First-principles data

crystal; space group; case; theory; remark; result
Te5Se3O16; Pm; -; SCAN+rVV10; -; conduction-band effective mass 0.97 mₑ
Sn2Pb2S3Te; Cm; -; DFT-r2SCAN; -; conduction-band effective mass 0.15 mₑ
AlIrTaLi; F-43m; -; DFT-r2SCAN; without LO-TO splitting; highest phonon wavenumber at q = 0 (without LO–TO splitting) 457 cm^-1
Ba2SrO3; Cmcm; -; DFT-PBEsol; -; "lowest zone-center optical phonon frequency (negative if imaginary) 87.02 cm^-1; one-third of the trace of the high-frequency dielectric tensor 4.493; static refractive index n(0) averaged over directions 2.120"
ZrLiRbF6; P312; -; SCAN+rVV10; -; cell volume per atom 16.6 Å^3/atom
NbSnS2Se2; P-3m1; +2.4% biaxial strain in the (0001) plane; rVV10; -; cell volume per atom 23.8 Å^3/atom
ZrVSe4; C2/m; -; r2SCAN-L; doubtful: it includes the strain energy of another functional's geometry; formation enthalpy -1.10 eV atom⁻¹
ordered Sn0.5Ge0.5Se2; C2/m; -; r2SCAN+D3(BJ); -; lowest zone-center optical phonon frequency (negative if imaginary) 70.04 cm^-1
GaBNSb; P3m1; under biaxial strain of +2.4% in the (0001) plane; DFT-PBEsol; doubtful; "polarization-averaged intraband plasma energy 2.698 eV; in-plane Drude plasma frequency 3.039 eV; ρ_0λ along c 78.23 10⁻¹⁶ Ω m²"
RbCsHgTe; F-43m; -; PET-OMat-S (machine-learned potential); without LO-TO splitting; highest phonon wavenumber at q = 0 (without LO–TO splitting) 66 cm^-1
WTa2; C2/m; -; DFT-PBEsol; -; cell volume per atom 16.9 Å^3/atom
Sc2GeTe; P63/mmc; -; HSEsol; -; calculated band gap E_g 0.00 eV